Calculated properties

aqueous [WF5(OH)], octahedral, singlet by ωB97M-V/SMD//B3LYP-D4 with no outer waters => smallest Wiberg bond order among the W–F bonds 0.68, largest W–F Wiberg bond order 0.75, bond order between tungsten and coordinated OH⁻ from Wiberg analysis 1.24